Simulation summary

Li2CaSiSTe3 (space group Cm, #8) was studied in r²SCAN, where its minimum optical phonon frequency ω_min at the Γ point (imaginary modes negative) equals 65.07 cm^-1, its one-third of the trace of the high-frequency dielectric tensor equals 6.070 and its isotropically averaged refractive index n(λ → ∞) equals 2.464. Sr2Au3Ge (space group R-3m) (-1.5% biaxial strain in the (0001) plane) was studied in r²SCAN, where its minimum optical phonon frequency ω_min at the Γ point (imaginary modes negative) equals 33.88 cm^-1. Cr2V (space group Fd-3m, #227) was studied in HSEsol, where its minimum optical phonon frequency ω_min at the Γ point (imaginary modes negative) equals 220.3 cm^-1. Ti2HfMg3N6 (space group C2/m, #12) was studied in PET-OMat-S (machine-learned potential), where its minimum optical phonon frequency ω_min at the Γ point (imaginary modes negative) equals -83.27 cm^-1. Ga4InCuSe8 (space group P-42m, #111) was studied in r²SCAN, where its minimum optical phonon frequency ω_min at the Γ point (imaginary modes negative) equals 50.72 cm^-1, its average lattice thermal conductivity at 300 K equals 6.302 W/(m·K), its κ_L perpendicular to c at 300 K equals 6.974 W/(m·K), its c-axis κ_lat at 300 K equals 4.957 W/(m·K) and its direction-averaged lattice contribution to the thermal conductivity at 300 K with every element isotopically pure equals 6.417 W/(m·K). Within rVV10, Sc2SeTe2 (space group R-3m, #166) (+2.25% shear, axes [1-100] and [11-20]) is found to have a minimum optical phonon frequency ω_min at the Γ point (imaginary modes negative) of 49.77 cm^-1. Within r²SCAN, CdRhNiHg (space group F-43m) (on the lattice of CdRhNiIn) is found to have a minimum optical phonon frequency ω_min at the Γ point (imaginary modes negative) of 131.4 cm^-1. Within GGA-PBEsol, TiBiCuS4 (space group Imma, #74) is found to have a minimum optical phonon frequency ω_min at the Γ point (imaginary modes negative) of 37.20 cm^-1.